DFT results

compound & case & method & Bader charge of the reacting B atom at the transition state [e] & Bader charge of the reacting Cl atom at the transition state [e] \\
\hline
unpassivated W(110) surface & reaction BCl3 → BCl2* + Cl* (dissociative adsorption), surface supercell of 1.13 nm² & r2SCAN+rVV10 & 0.85 & -0.55 \\